Relaxed structures from a DFT study of the C vacancy at the Frank partial of interstitial type in C (Fd-3m)

They can include metastable forms and reference structures, such as a clean host or a free molecule. Learned potentials proposed many of the starting structures, and made any amorphous part.

The defect in the dipole's cell (C623, charge -1, net moment 1 μB), relaxed in r2SCAN:
623
Lattice="13.1884 -13.3421 0.0001 13.2961 13.3421 0.0001 0 0 10.0687" pbc="T T T"
C 16.673 -8.159 0.001
C 16.702 -6.634 0.022
C 12.285 -6.461 0.007
C 18.184 -6.265 0.041
C 9.331 -6.068 0.004
C 13.763 -5.961 0.018
C 9.315 -4.503 0.027
C 13.778 -4.419 0.041
C 19.695 -4.365 0.036
C 10.797 -3.914 0.043
C 18.29 1.948 0.048
C 15.322 3.927 0.04
C 12.34 4.424 0.045
C 16.799 4.521 0.024
C 12.347 5.965 0.021
C 16.779 6.086 0.002
C 7.924 6.244 0.046
C 13.823 6.469 0.007
C 9.405 6.623 0.028
C 9.429 8.152 0.006
C 18.213 -4.709 0.051
C 15.274 -3.953 0.053
C 19.733 -2.81 0.077
C 15.304 -2.384 0.077
C 10.79 -2.345 0.073
C 7.784 -1.941 0.082
C 16.806 -1.918 0.096
C 12.301 -1.816 0.077
C 16.754 -0.276 0.12
C 12.312 -0.25 0.103
C 13.819 0.258 0.097
C 18.115 0.298 0.098
C 13.828 1.824 0.077
C 9.322 1.919 0.122
C 10.826 2.387 0.091
C 15.336 2.357 0.067
C 6.369 2.738 0.089
C 10.845 3.952 0.062
C 6.424 4.317 0.068
C 7.9 4.683 0.064
C 9.332 0.304 0.186
C 7.854 -0.167 0.292
C 5.326 -0.902 1.01
C 3.87 -0.723 1.077
C 3.861 0.712 1.098
C 22.143 0.726 1.135
C 20.65 0.896 1.095
C 2.525 1.257 1.149
C 12.981 -12.578 1.169
C 15.844 -10.586 1.208
C 11.577 -10.53 1.202
C 13.001 -10.009 1.212
C 8.63 -8.694 1.228
C 13.011 -8.495 1.237
C 10.089 -8.066 1.238
C 14.473 -8.015 1.248
C 7.136 -6.298 1.245
C 7.117 -4.744 1.246
C 4.117 -3.134 1.193
C 21.939 -3.113 1.234
C 23.426 -2.751 1.218
C 5.547 -2.388 1.184
C 23.518 -1.247 1.179
C 22.154 -0.705 1.153
C 24.893 1.275 1.169
C 20.527 2.41 1.202
C 4.153 3.111 1.225
C 21.972 3.147 1.205
C 18.995 4.77 1.249
C 18.974 6.323 1.244
C 16.014 8.08 1.233
C 13.087 8.5 1.236
C 17.47 8.712 1.221
C 13.089 10.015 1.211
C 14.511 10.538 1.195
C 14.477 12.073 1.159
C 13.092 12.584 1.17
C 17.393 -8.731 1.258
C 18.913 -6.861 1.304
C 10.074 -6.534 1.259
C 14.494 -6.493 1.272
C 15.977 -6.064 1.285
C 11.546 -5.962 1.271
C 20.412 -4.955 1.298
C 16.007 -4.517 1.304
C 11.544 -4.414 1.295
C 17.49 -4.104 1.314
C 8.569 -4.032 1.29
C 13.04 -3.893 1.305
C 17.586 -2.511 1.328
C 8.538 -2.416 1.33
C 13.052 -2.338 1.329
C 19.085 -2.235 1.317
C 10.042 -1.831 1.343
C 14.569 -1.84 1.339
C 11.571 1.846 1.35
C 16.098 1.841 1.338
C 13.082 2.345 1.332
C 17.595 2.428 1.326
C 13.084 3.901 1.308
C 17.551 4.048 1.288
C 8.621 4.087 1.333
C 14.576 4.426 1.294
C 10.11 4.507 1.316
C 5.697 4.929 1.304
C 14.566 5.973 1.27
C 10.131 6.057 1.291
C 11.614 6.494 1.275
C 16.036 6.55 1.256
C 7.199 6.84 1.304
C 11.628 8.017 1.251
C 8.708 8.723 1.263
C 14.577 -0.269 1.365
C 10.068 -0.235 1.406
C 16.093 0.244 1.378
C 11.569 0.275 1.372
C 7.086 2.091 1.419
C 8.586 2.496 1.371
C 7.121 0.433 1.664
C 5.729 -0.068 2.159
C 20.222 0.188 2.35
C 4.631 1.046 2.345
C 13.661 -12.066 2.429
C 3.35 -2.728 2.438
C 3.242 -1.242 2.367
C 21.377 -1.04 2.415
C 1.85 -0.754 2.404
C 24.226 -0.748 2.423
C 1.845 0.755 2.411
C 24.226 0.762 2.413
C 22.834 1.253 2.392
C 12.414 12.072 2.431
C 13.706 -10.528 2.464
C 10.858 -10.032 2.466
C 15.151 -10.048 2.473
C 10.835 -8.526 2.491
C 15.191 -8.549 2.501
C 16.674 -8.157 2.519
C 12.286 -7.985 2.501
C 7.871 -6.732 2.505
C 16.704 -6.631 2.54
C 12.288 -6.458 2.524
C 9.332 -6.066 2.522
C 13.767 -5.957 2.535
C 9.316 -4.502 2.544
C 6.381 -4.315 2.493
C 6.321 -2.758 2.479
C 21.226 -2.525 2.493
C 4.861 2.516 2.477
C 22.741 2.743 2.452
C 19.796 2.813 2.501
C 19.737 4.353 2.502
C 16.804 4.52 2.541
C 21.189 5.076 2.495
C 12.347 5.965 2.538
C 16.781 6.086 2.518
C 13.823 6.469 2.523
C 9.405 6.624 2.546
C 18.241 6.758 2.502
C 13.818 7.995 2.499
C 9.429 8.153 2.523
C 18.215 8.293 2.487
C 15.266 8.54 2.486
C 10.909 8.551 2.505
C 15.235 10.043 2.458
C 10.94 10.052 2.478
C 12.383 10.534 2.465
C 18.186 -6.26 2.56
C 18.216 -4.699 2.571
C 13.784 -4.414 2.558
C 19.693 -4.348 2.584
C 10.798 -3.913 2.559
C 15.287 -3.946 2.567
C 19.737 -2.77 2.556
C 15.328 -2.375 2.586
C 10.791 -2.344 2.59
C 7.784 -1.941 2.599
C 16.867 -1.909 2.592
C 12.305 -1.815 2.593
C 12.319 -0.251 2.619
C 16.931 -0.315 2.61
C 13.834 0.256 2.611
C 13.837 1.823 2.592
C 9.323 1.919 2.639
C 18.407 1.988 2.615
C 10.827 2.387 2.608
C 15.348 2.353 2.583
C 6.369 2.738 2.607
C 15.327 3.925 2.556
C 10.845 3.952 2.579
C 6.423 4.317 2.585
C 12.341 4.423 2.562
C 7.9 4.684 2.583
C 7.924 6.245 2.565
C 9.332 0.304 2.703
C 7.853 -0.167 2.809
C 18.685 0.312 2.813
C 5.326 -0.902 3.527
C 3.87 -0.723 3.594
C 22.216 -0.701 3.645
C 3.86 0.712 3.615
C 22.241 0.74 3.633
C 20.815 0.962 3.597
C 12.986 -12.577 3.685
C 15.844 -10.586 3.726
C 11.58 -10.528 3.719
C 13.003 -10.007 3.729
C 8.641 -8.685 3.748
C 4.116 -3.134 3.71
C 23.435 -2.753 3.732
C 5.547 -2.388 3.701
C 23.553 -1.253 3.679
C 2.525 1.258 3.666
C 24.901 1.278 3.684
C 20.578 2.438 3.733
C 4.154 3.112 3.742
C 21.991 3.162 3.729
C 16.014 8.08 3.749
C 17.47 8.712 3.738
C 13.09 10.016 3.727
C 14.512 10.538 3.712
C 14.479 12.073 3.675
C 13.095 12.584 3.685
C 17.394 -8.73 3.775
C 13.014 -8.492 3.754
C 10.093 -8.061 3.756
C 14.476 -8.012 3.765
C 18.913 -6.859 3.822
C 10.077 -6.531 3.776
C 14.497 -6.488 3.789
C 7.137 -6.297 3.763
C 15.983 -6.057 3.802
C 11.548 -5.96 3.788
C 20.412 -4.951 3.82
C 7.117 -4.743 3.764
C 16.013 -4.503 3.822
C 11.546 -4.413 3.811
C 17.504 -4.09 3.835
C 8.57 -4.031 3.807
C 13.043 -3.891 3.821
C 21.942 -3.113 3.75
C 8.538 -2.416 3.846
C 13.056 -2.336 3.842
C 14.579 -1.838 3.847
C 16.115 1.841 3.842
C 13.085 2.344 3.846
C 17.602 2.445 3.845
C 13.085 3.9 3.823
C 17.552 4.057 3.806
C 14.577 4.425 3.809
C 10.11 4.507 3.832
C 18.997 4.776 3.77
C 5.697 4.93 3.822
C 14.566 5.973 3.786
C 10.131 6.057 3.808
C 18.975 6.326 3.764
C 11.614 6.494 3.792
C 16.036 6.55 3.772
C 7.199 6.841 3.826
C 11.628 8.017 3.767
C 13.088 8.501 3.753
C 8.71 8.724 3.781
C 17.557 -2.485 3.862
C 19.046 -2.089 3.901
C 10.043 -1.83 3.859
C 14.601 -0.27 3.86
C 10.069 -0.236 3.921
C 16.152 0.245 3.872
C 11.571 0.274 3.886
C 11.573 1.846 3.865
C 7.086 2.091 3.936
C 8.586 2.496 3.888
C 8.621 4.087 3.85
C 19.051 -0.375 4.209
C 7.12 0.432 4.181
C 5.728 -0.068 4.676
C 20.408 0.103 4.741
C 13.662 -12.065 4.948
C 3.242 -1.242 4.884
C 21.475 -1.031 4.903
C 1.85 -0.753 4.921
C 24.24 -0.748 4.941
C 1.845 0.755 4.929
C 24.243 0.763 4.938
C 4.631 1.046 4.863
C 22.862 1.256 4.914
C 12.422 12.072 4.949
C 13.707 -10.527 4.982
C 10.865 -10.03 4.986
C 15.151 -10.047 4.991
C 10.839 -8.525 5.009
C 15.192 -8.548 5.019
C 16.675 -8.155 5.036
C 12.287 -7.984 5.019
C 7.871 -6.733 5.023
C 12.288 -6.458 5.041
C 9.333 -6.066 5.039
C 6.38 -4.314 5.01
C 6.321 -2.758 4.996
C 3.35 -2.728 4.956
C 21.243 -2.511 5.005
C 4.861 2.516 4.995
C 22.754 2.745 4.974
C 19.794 2.793 5.016
C 19.731 4.346 5.02
C 21.191 5.074 5.013
C 16.779 6.089 5.035
C 13.823 6.47 5.039
C 18.24 6.76 5.02
C 13.818 7.996 5.016
C 9.43 8.153 5.04
C 18.215 8.295 5.005
C 15.266 8.54 5.002
C 10.911 8.551 5.022
C 15.235 10.044 4.975
C 10.944 10.052 4.995
C 12.386 10.533 4.982
C 16.706 -6.627 5.057
C 18.188 -6.256 5.077
C 13.766 -5.957 5.052
C 18.216 -4.69 5.089
C 9.316 -4.502 5.061
C 13.781 -4.416 5.074
C 19.689 -4.326 5.093
C 10.798 -3.913 5.076
C 15.279 -3.948 5.086
C 19.743 -2.738 5.106
C 15.308 -2.38 5.109
C 10.792 -2.344 5.105
C 7.783 -1.94 5.116
C 16.813 -1.915 5.132
C 12.305 -1.815 5.107
C 12.32 -0.251 5.128
C 13.839 0.257 5.12
C 13.836 1.823 5.104
C 18.339 1.974 5.122
C 10.826 2.387 5.123
C 15.345 2.352 5.095
C 6.369 2.738 5.124
C 15.325 3.926 5.07
C 10.845 3.952 5.095
C 6.423 4.317 5.102
C 12.34 4.423 5.077
C 16.801 4.525 5.058
C 7.9 4.683 5.1
C 12.347 5.965 5.054
C 7.924 6.245 5.082
C 9.405 6.624 5.063
C 16.815 -0.293 5.194
C 9.332 0.304 5.218
C 9.322 1.919 5.155
C 7.853 -0.167 5.325
C 18.278 0.186 5.327
C 5.325 -0.902 6.045
C 3.869 -0.723 6.112
C 3.86 0.712 6.133
C 22.231 0.735 6.146
C 20.779 0.917 6.08
C 12.988 -12.577 6.208
C 15.844 -10.586 6.243
C 11.582 -10.528 6.239
C 13.004 -10.008 6.248
C 4.116 -3.133 6.228
C 5.547 -2.387 6.219
C 23.568 -1.252 6.202
C 22.238 -0.703 6.165
C 2.524 1.258 6.185
C 24.904 1.277 6.208
C 20.561 2.41 6.238
C 21.986 3.151 6.244
C 13.091 10.016 6.245
C 14.513 10.538 6.23
C 14.48 12.073 6.195
C 13.097 12.584 6.206
C 8.637 -8.692 6.264
C 17.394 -8.729 6.292
C 13.014 -8.493 6.272
C 10.092 -8.064 6.273
C 14.475 -8.013 6.283
C 18.913 -6.857 6.338
C 10.075 -6.533 6.294
C 14.495 -6.49 6.306
C 7.136 -6.298 6.28
C 15.981 -6.059 6.319
C 11.547 -5.961 6.305
C 20.41 -4.939 6.335
C 7.117 -4.744 6.281
C 16.006 -4.507 6.34
C 11.543 -4.414 6.328
C 8.569 -4.032 6.324
C 13.038 -3.894 6.338
C 21.946 -3.11 6.267
C 23.44 -2.753 6.251
C 4.154 3.112 6.259
C 13.082 3.901 6.339
C 17.543 4.058 6.322
C 14.574 4.427 6.324
C 10.111 4.506 6.349
C 18.994 4.772 6.286
C 5.698 4.931 6.338
C 14.565 5.974 6.302
C 10.131 6.057 6.325
C 18.973 6.325 6.28
C 11.615 6.494 6.309
C 16.034 6.552 6.289
C 7.198 6.846 6.338
C 11.629 8.017 6.285
C 16.013 8.082 6.267
C 13.089 8.501 6.27
C 8.711 8.727 6.296
C 17.47 8.713 6.255
C 17.495 -4.093 6.355
C 17.533 -2.497 6.387
C 8.538 -2.416 6.363
C 13.048 -2.338 6.361
C 19.026 -2.096 6.439
C 10.042 -1.831 6.375
C 14.558 -1.841 6.37
C 14.564 -0.267 6.39
C 10.068 -0.236 6.436
C 16.059 0.243 6.414
C 11.568 0.275 6.401
C 11.57 1.846 6.38
C 16.081 1.844 6.366
C 13.079 2.345 6.361
C 17.578 2.443 6.36
C 8.586 2.495 6.405
C 8.621 4.086 6.367
C 7.086 2.09 6.453
C 18.986 -0.427 6.692
C 7.12 0.432 6.698
C 5.728 -0.068 7.193
C 20.364 0.075 7.223
C 3.241 -1.242 7.403
C 21.458 -1.041 7.407
C 1.849 -0.753 7.441
C 1.844 0.755 7.449
C 4.631 1.046 7.38
C 22.841 1.251 7.435
C 13.66 -12.066 7.469
C 13.705 -10.528 7.501
C 10.86 -10.033 7.504
C 15.15 -10.048 7.509
C 10.835 -8.528 7.527
C 15.191 -8.549 7.536
C 12.285 -7.987 7.536
C 7.869 -6.736 7.539
C 6.38 -4.314 7.527
C 6.321 -2.758 7.514
C 3.35 -2.728 7.474
C 21.238 -2.518 7.52
C 24.237 -0.749 7.465
C 24.231 0.761 7.459
C 4.861 2.516 7.511
C 22.745 2.74 7.492
C 19.782 2.779 7.524
C 19.728 4.338 7.533
C 21.187 5.07 7.528
C 18.239 6.76 7.536
C 13.817 7.996 7.534
C 18.215 8.294 7.522
C 15.266 8.54 7.521
C 10.911 8.55 7.539
C 15.235 10.044 7.494
C 10.944 10.052 7.514
C 12.386 10.533 7.501
C 12.42 12.072 7.472
C 16.674 -8.157 7.553
C 16.704 -6.629 7.574
C 12.286 -6.461 7.559
C 18.186 -6.259 7.594
C 9.331 -6.068 7.556
C 13.763 -5.96 7.57
C 18.212 -4.695 7.607
C 9.315 -4.503 7.578
C 13.777 -4.419 7.592
C 19.687 -4.332 7.61
C 15.272 -3.953 7.604
C 10.796 -3.914 7.594
C 19.734 -2.746 7.634
C 15.295 -2.387 7.629
C 10.789 -2.345 7.623
C 7.784 -1.94 7.634
C 12.298 -1.817 7.626
C 12.307 -0.25 7.648
C 13.806 0.257 7.641
C 13.821 1.825 7.622
C 18.323 1.968 7.625
C 10.826 2.387 7.641
C 15.324 2.36 7.613
C 6.369 2.738 7.64
C 15.317 3.93 7.587
C 10.845 3.952 7.612
C 6.424 4.316 7.619
C 12.34 4.424 7.595
C 16.794 4.528 7.573
C 7.9 4.682 7.614
C 12.347 5.965 7.572
C 16.776 6.09 7.551
C 7.925 6.243 7.596
C 13.823 6.47 7.557
C 9.405 6.623 7.578
C 9.431 8.153 7.557
C 16.793 -1.924 7.654
C 16.775 -0.3 7.711
C 9.332 0.304 7.736
C 9.323 1.919 7.672
C 7.854 -0.167 7.842
C 18.245 0.165 7.818
C 5.326 -0.902 8.562
C 3.87 -0.723 8.629
C 20.742 0.906 8.609
C 12.978 -12.578 8.728
C 4.116 -3.134 8.745
C 5.547 -2.388 8.736
C 23.548 -1.253 8.722
C 22.208 -0.709 8.687
C 3.861 0.712 8.65
C 22.197 0.727 8.666
C 2.525 1.257 8.702
C 24.888 1.275 8.729
C 14.511 10.538 8.748
C 14.476 12.073 8.715
C 13.09 12.584 8.727
C 15.844 -10.587 8.76
C 11.576 -10.531 8.757
C 13 -10.01 8.765
C 8.632 -8.695 8.78
C 17.393 -8.731 8.809
C 13.011 -8.495 8.789
C 10.089 -8.067 8.79
C 14.473 -8.015 8.8
C 10.073 -6.535 8.811
C 14.493 -6.492 8.823
C 7.135 -6.299 8.796
C 15.978 -6.062 8.837
C 11.545 -5.963 8.823
C 20.412 -4.961 8.846
C 7.116 -4.745 8.798
C 11.542 -4.416 8.846
C 8.569 -4.032 8.841
C 21.943 -3.116 8.785
C 23.435 -2.755 8.767
C 20.545 2.401 8.753
C 4.153 3.111 8.776
C 21.977 3.146 8.759
C 17.536 4.058 8.831
C 14.573 4.427 8.844
C 18.99 4.769 8.798
C 14.565 5.974 8.821
C 10.131 6.057 8.842
C 18.972 6.323 8.795
C 11.614 6.494 8.826
C 16.034 6.551 8.807
C 7.2 6.836 8.849
C 11.628 8.017 8.803
C 16.013 8.08 8.785
C 13.088 8.501 8.789
C 8.71 8.721 8.811
C 17.47 8.712 8.772
C 13.09 10.016 8.764
C 18.913 -6.863 8.854
C 16.003 -4.512 8.858
C 17.49 -4.101 8.872
C 13.035 -3.895 8.857
C 17.527 -2.505 8.905
C 8.538 -2.416 8.881
C 13.044 -2.34 8.88
C 10.041 -1.831 8.894
C 14.551 -1.844 8.889
C 14.542 -0.267 8.902
C 16.013 0.242 8.917
C 11.566 0.275 8.923
C 11.569 1.847 8.901
C 16.063 1.849 8.874
C 13.078 2.347 8.882
C 8.586 2.495 8.922
C 17.559 2.454 8.86
C 13.082 3.902 8.858
C 8.621 4.087 8.884
C 10.111 4.506 8.867
C 5.697 4.928 8.855
C 19.018 -2.118 8.964
C 10.067 -0.235 8.957
C 7.086 2.09 8.971
C 18.957 -0.434 9.239
C 7.121 0.432 9.216
C 5.729 -0.068 9.71
C 20.31 0.056 9.773
C 3.242 -1.242 9.919
C 21.418 -1.049 9.936
C 4.631 1.046 9.897
C 13.66 -12.066 9.983
C 13.705 -10.528 10.017
C 10.853 -10.037 10.02
C 15.15 -10.049 10.025
C 10.832 -8.53 10.043
C 6.38 -4.315 10.044
C 6.321 -2.759 10.031
C 3.35 -2.728 9.99
C 21.228 -2.533 10.034
C 1.85 -0.754 9.957
C 24.213 -0.749 9.987
C 1.844 0.755 9.964
C 24.207 0.759 9.982
C 22.803 1.244 9.961
C 4.861 2.516 10.029
C 22.732 2.736 10.009
C 19.773 2.778 10.034
C 19.723 4.337 10.046
C 21.184 5.069 10.044
C 18.215 8.293 10.039
C 15.266 8.54 10.038
C 15.234 10.043 10.011
C 10.939 10.054 10.032
C 12.381 10.534 10.019
C 12.407 12.073 9.992
C 15.19 -8.551 10.053
C 12.283 -7.988 10.053
C 7.868 -6.736 10.055
C 18.24 6.758 10.053
C 13.817 7.995 10.052
C 10.909 8.551 10.057
